Calculated properties

r2SCAN predicts that orthorhombic Sc4GaCSb (Cmcm) has a mean Bader charge on scandium atoms of 1.55 e, a mean Bader charge on gallium atoms of -2.06 e, a mean Bader charge on carbon atoms of -2.26 e and a mean Bader charge on antimony atoms of -1.90 e.
r2SCAN gives LaNiAgSn2 (P4/nmm) a modulus of the nickel nuclear quadrupole coupling e²Qq/h of 5.57 MHz, a highest-frequency Ni NQR line of 2.79 MHz, a V_zz at the Ag nucleus of -3.74 ×10²¹ V/m² and an EFG asymmetry parameter η at the Ag site of 0.00.
r2SCAN gives orthorhombic Ti6C4As (Cmcm) a maximum ρλ over the transport axes of 69.9 ×10⁻¹⁶ Ω m².
r2SCAN predicts that tetragonal Sr-Mg-Zr-Pt compound SrMgZrPt2 (I-4m2) has an average QTAIM atomic volume of Sr of 19.2 Å³, an average QTAIM atomic volume of Mg of 6.5 Å³, an average QTAIM atomic volume of Zr of 16.8 Å³ and an average QTAIM atomic volume of Pt of 35.5 Å³.
r2SCAN predicts that GdPd2In (Fm-3m) has a DOS at the Fermi level of 0.52 per eV per atom.
r2SCAN predicts that tetragonal Hf-Zr-Pd-Zn compound HfZrPd4Zn2 (P4/mmm) has a PDOS(E_F) of hafnium 5d orbitals per eV per atom of Hf of 0.92, a PDOS(E_F) of zirconium 4d orbitals per eV per atom of Zr of 1.06, a PDOS(E_F) of palladium 4d orbitals per eV per atom of Pd of 0.24 and a PDOS(E_F) of zinc 3d orbitals per eV per atom of Zn of 0.008.
r²SCAN+U shifted to the HSE06 gap predicts that cryolite-type Na3MnF6 has a n_∞ of 1.42, a clamped-ion dielectric permittivity ε(∞) of 2.02, a refractive index at a wavelength of 589 nm of 1.43, a Δn (long-wavelength limit) of 0.064, a birefringence at a wavelength of 589 nm of 0.069 and a constringence of 60.
r²SCAN+rVV10 predicts that monoclinic TlPb2Cl5 (thallium lead chloride) (P21/c) has an average QTAIM atomic volume of Tl of 29.7 Å³, an average QTAIM atomic volume of Pb of 22.9 Å³ and an average QTAIM atomic volume of Cl of 28.3 Å³.